When CH₂NH* → CH₂* + NH* on W(110) is calculated with RPBE//rev-vdW-DF2 (remark: not checked against measurements), the reaction energy at infinite separation of the adsorbed species is -1.10 eV.